First-principles data

Crystal & Method & Closest Ni-Zn contact [Å] & Nearest-neighbour Zn-Zn distance [Å] \\
\hline
gamma-Ni2Zn11 & rev-vdW-DF2 & 2.536 & 2.568 \\